DFT results

With LDA, we obtain for substitutional selenium on the sulfur site (Se_S) (next to 2 In, 3 Na and 1 Tl) in InTlNa2S4 (P2/m) (site fraction 1/16) (remark: doubtful: it includes the strain energy of another functional's geometry) a substitutional energy of 0.37 eV.

With r2SCAN, we obtain for substitutional gallium on the boron site (Ga_B) in AlIn2BSb4 (Pmm2) (site fraction 1/4) a substitutional energy of -2.25 eV.

Calculations on substitutional cadmium on the gallium site (Cd_Ga) in rock-salt GaTe (Fm-3m) (site fraction 1/16) with LDA (remark: doubtful: it includes the strain energy of another functional's geometry) yield a substitutional energy of -0.08 eV.

With r2SCAN, we obtain for As substituting for Ge in Sc4GeTe3 (Cmmm) (1 in 4) a substitutional energy of -1.04 eV.

Calculations on W substituting for Pb in galena (PbS) (Fm-3m) (1 in 16) with r2SCAN yield a substitutional energy of 3.35 eV.

Calculations on substitutional tin on the bismuth site (Sn_Bi) (site 2 of 2) in ZrBi2CaO6 (R3) (site fraction 1/8) with PBEsol yield a substitutional energy of 0.51 eV.

Calculations on substitutional silver on the copper site (Ag_Cu) (10-fold site) in Al5Cu3Ir2 (C2/m) (site fraction 1/12) with r²SCAN+SOC (remark: doubtful: it includes the strain energy of another functional's geometry) yield a substitutional energy of 0.66 eV.

With PBEsol, we obtain for substitutional antimony on the selenium site (Sb_Se) in a sheet of MoWS3Se (site fraction 1/6) a substitutional energy of 2.14 eV.

Calculations on Ga substituting for Si (site 1 of 2) in NbTi2Si2C5 (P3m1) (1 in 8) with WC (remark: doubtful: it includes the strain energy of another functional's geometry) yield a substitutional energy of 1.01 eV.

With PBEsol, we obtain for substitutional zirconium on the titanium site (Zr_Ti) in AlCoTi (I4mm) (site fraction 1/9) a substitutional energy of 0.32 eV.

Calculations on substitutional silicon on the antimony site (Si_Sb) (site 1 of 2) in hexagonal GeSb4Te7 (P-3m1) (site fraction 1/16) with rVV10 yield a substitutional energy of 0.81 eV.

Calculations on La substituting for Ti (6-fold site) in TiO (P-62m) (1 in 18) with PET-OMat-S (machine-learned potential) yield a substitutional energy of 2.24 eV.

Calculations on Sc substituting for In in In2Ge2O7 (Fd-3m) (1 in 8) with PBEsol yield a substitutional energy of -4.93 eV.

Calculations on substitutional iron on the cobalt site (Fe_Co) in Co2Ti2Y (I4/mmm) (site fraction 1/10) with PBEsol yield a substitutional energy of 0.40 eV.

With vdW-DF-cx, we obtain for substitutional manganese on the palladium site (Mn_Pd) (site 3 of 4) in keithconnite (Pd20Te7) (site fraction 1/20) (remark: doubtful: it includes the strain energy of another functional's geometry) a substitutional energy of 0.49 eV.

Calculations on substitutional chlorine on the selenium site (Cl_Se) in SnHfS3Se (P-1) (site fraction 1/4) with rVV10 yield a substitutional energy of -0.72 eV.

Calculations on substitutional magnesium on the zinc site (Mg_Zn) (next to 4 Nb and 8 Zn) in Zn6NbZr (P4/mmm) (site fraction 1/24) with SevenNet-l3i5 (machine-learned potential) yield a substitutional energy of 0.44 eV.

With PBEsol, we obtain for Ru substituting for Cu in CaCuO2 (P4/mmm) (1 in 8) a substitutional energy of 0.74 eV.

With r²SCAN+rVV10, we obtain for substitutional boron on the germanium site (B_Ge) (site 2 of 3) in ordered Sn0.25Ge0.75Te (Pm) (site fraction 1/12) a substitutional energy of 2.41 eV.

Calculations on substitutional aluminum on the indium site (Al_In) (site 4 of 5) in GaIn7P6Sb2 (Cm) (site fraction 1/14) with r2SCAN yield a substitutional energy of -0.48 eV.

With SevenNet-l3i5 (machine-learned potential), we obtain for Se substituting for O (next to 2 Al and 1 Ti) in beta-Al2TiO5 (Cmcm) (1 in 30) a substitutional energy of 5.45 eV.

Calculations on Pt substituting for Hg in cinnabar-type HgSe (P3221) (1 in 12) with vdW-DF3-opt2 (remark: doubtful: it includes the strain energy of another functional's geometry) yield a substitutional energy of 0.74 eV.

With r2SCAN, we obtain for substitutional phosphorus on the sulfur site (P_S) in Rh2NiS4 (I4_1/amd) (site fraction 1/16) a substitutional energy of 0.37 eV.

Calculations on substitutional cadmium on the magnesium site (Cd_Mg) in La4Mg3 (Cmmm) (site fraction 1/12) with r2SCAN yield a substitutional energy of -0.57 eV.